V5Ge3(1 0 0) surface (I4/mcm, #140), top layer V, then Ge by DFT (r2SCAN) -> surface energy γ 2.1 J/m2
cubic Y2O3, complex formed by an O interstitial and an O interstitial by hybrid DFT (HSE06) (remark: O_i–O_i(-4) is lower with its parts further apart) -> metastable ε(-4/-3) − Ev 2.45 eV, metastable Ec − ε(-4/-3) 3.21 eV
wurtz-kesterite Li2ZnSnSe4, Cu at the Zn position by hybrid DFT (HSE06) -> ε(-1/0) − Ev 1.06 eV, Ec − ε(-1/0) 1.51 eV
zinc-blende GaAs, complex formed by the H interstitial and S at the As position by hybrid DFT (HSE06) -> metastable ε(+1/+2) − Ev 0.79 eV, metastable Ec − ε(+1/+2) 0.56 eV
BaLaMn2O6 (P4/mmm, #123) by DFT (r2SCAN) -> μ_Mn 3.00 Bohr magnetons
Sr6PdN (C2/m, #12) by r2SCAN+rVV10 -> volume 38 Å³/atom
SrBi2Nb2O9 (Cmc21, #36), antisite Bi on the Nb sublattice by r2SCAN with HSE06 band edges -> ε(-2/0) − Ev 2.12 eV, Ec − ε(-2/0) 1.51 eV
BiAlIrO6 (P-31c), (0001) surface, ending in half a plane of Bi over 3 O by DFT (r2SCAN) -> work function 4.7 eV
Ti2IBrCl2 (Pmn21) by r2SCAN+U+rVV10 -> vacuum level difference between the two sides of the monolayer 0.07 eV, monolayer thickness between outermost atomic centers 3.41 Å, single-layer strain on separation from the parent crystal 0.0 %, layer-to-layer distance in the crystal 6.51 Å, closest atomic contact between neighboring layers 3.84 Å
h-BN (P63/mmc, #194), H interstitial by hybrid DFT (HSE06) (remark: The perfect crystal gains by a distortion that a defect or a carrier set off in another calculation, so it is probably unstable at 0 K, and these numbers are for the undistorted form) -> ε(-1/+1) − Ev 2.85 eV, Ec − ε(-1/+1) 2.02 eV
CdSiAsP (Cc, #9), H interstitial by r2SCAN with HSE06 band edges -> ε(-1/+1) − Ev 1.10 eV, Ec − ε(-1/+1) 0.72 eV
ScOBr (Pmmn), neutral Sc vacancy, Sc-rich by r2SCAN+rVV10 -> formation energy before relaxation 13.83 eV
U2O3Br4 (C2/m) by r2SCAN+rVV10 -> formation energy from the elements -2.4 eV/atom
Ni3PdSi4 (P21/m, #11), isolated Ga impurity by DFT (r2SCAN) (remark: it replaces Si; with a chemical potential of -0.1 eV for the replaced atom) -> enthalpy of solution from the pure element -0.22 eV
Y7ScO12(1 1 0) surface (C2/c, #15), top layer YO2, then Y2O2, from the bulk band edges by hybrid DFT (HSE06) -> electron affinity χ 0.4 eV
CdIn4As4Se (R3m, #160), Cd vacancy defect, growth conditions giving the lowest defect formation energy by r2SCAN+rVV10 with HSE06 band edges (remark: further charges may be stable) -> formation energy for EF in the middle of the band gap 1.85 eV
ordered CdSe0.25S0.75 (R3m, #160), vanadium at the Cd position, crystallographic site 3a located at 0, 0, 0 by r2SCAN+rVV10 with HSE06 band edges -> zero-phonon energy for hole capture at a centre of charge 0 1.50 eV, E_rel (h⁺ capture at q = 0) 0.40 eV, average phonon energy for hole capture in charge state 0 25 meV, lower-bound Huang-Rhys factor for capture of a hole by the defect with charge 0 16.0, classical activation barrier to radiationless hole capture at a centre of charge 0 0.75 eV, free-to-bound emission peak (radiative hole capture, initial q = 0) 1.10 eV
Sr2Ge3O8 (C2/m, #12), Ge interstitial by r2SCAN with HSE06 band edges -> number of unpaired spins in charge state +4 0.00, number of unpaired spins in charge state +2 0.00, number of unpaired spins in charge state +1 1, number of unpaired spins in charge state 0 0.00, number of unpaired spins in charge state -2 0.00
Sr5Ti2N6 (C2/c, #15), La at the Sr position, on the 8f position with (x, y, z) = (0.16, 0.38, 0.72) by r2SCAN with HSE06 band edges (remark: further charges may be stable) -> number of unpaired spins in charge state +1 0.00, number of unpaired spins in charge state 0 1
Ba2In2O5(2 1 1) surface (Ima2, #46), top layer In2O3, then O and, on the other side, top layer BaO2, then Ba by DFT (r2SCAN) -> mean specific surface energy 1.01 J/m2, average of the principal surface stresses (mean of both faces, tension positive) 1.1 N/m
RbMg(CO3)F(0001) surface (P-62m, #189), top layer RbF, then MgCO3, from the bulk band edges by DFT (r2SCAN) -> ionization potential (IP) 4.8 eV
Sc2O3(01-12) surface (R-3c, #167), top layer O, then Sc, from the bulk band edges by hybrid DFT (HSE06) -> electron affinity χ 0.6 eV
Sn3F8 (P21/c, #14), O at the F position, 4e (0.31, 0.04, 0.14) by r2SCAN+rVV10 with HSE06 band edges -> free-to-bound emission linewidth at room temperature (electron capture in charge state 0) 0.70 eV
baddeleyite-type HfO2, complex formed by Sn at the Hf position and Ba at the Hf position by hybrid DFT (HSE06) (remark: the host may rearrange around Ba_Hf–Sn_Hf(+1); a lower state of Ba_Hf–Sn_Hf(+1) may be missing; the host may rearrange around Ba_Hf(+1); a lower state of Ba_Hf(+1) may be missing) -> binding energy (Fermi level at the host's own trapped hole's level, energy cost of separating the pair) 0.54 eV
ZrCo3B2 (R-3m), neutral Zr vacancy, site 3a at 0 0 0, Zr-rich by DFT (r2SCAN) -> ΔEf 4.0 eV
Mg2NiO3(1 0 -1) surface (C2/m, #12), top layer Mg2NiO3, then Mg2NiO3, from the bulk band edges by hybrid DFT (HSE06) -> ionization potential (IP) 5.7 eV
GaAl2P3 (Cc, #9), P interstitial, growth conditions giving the lowest defect formation energy by r2SCAN with HSE06 band edges -> formation energy for EF in the middle of the band gap 3.60 eV
CuAlTeS (Cc, #9), N at the Te position, growth conditions giving the lowest defect formation energy by r2SCAN with HSE06 band edges -> formation energy at the VBM for charge state 0 3.19 eV, formation energy at the VBM for charge state -1 3.27 eV
AgMn3Cr8S16(10-11) surface (R3m, #160), top layer a half layer of S, then S by DFT (r2SCAN) -> work function 5.2 eV
pseudowollastonite-type SrSiO3, P at the Si position, Wyck. 4e, frac. coords 0 0.83 0.25, defect's lowest-energy growth limit by r2SCAN with HSE06 band edges -> formation energy at the VBM for charge state +1 -3.04 eV, formation energy at the VBM for charge state -1 6.66 eV
C3H10N2TeZn (Pbcm), (100) surface, ending in H over CH2 by r2SCAN+rVV10 -> displacement of surface hydrogen atoms away from the middle of the slab 0.03 Å
NiMn4O8(2 0 -1) surface (C2/m, #12), top layer a half layer of Ni, then 2 O, from the bulk band edges by hybrid DFT (HSE06) -> ionization potential (IP) 6.1 eV